DFT results

formula; symmetry; theory; reflectance (450 nm) [%]; reflectance (550 nm) [%]; reflectance (633 nm) [%]; reflectance (650 nm) [%]
Sc6SiTe3S2; C2/m; DFT (r2SCAN); 31; 35; 39; 40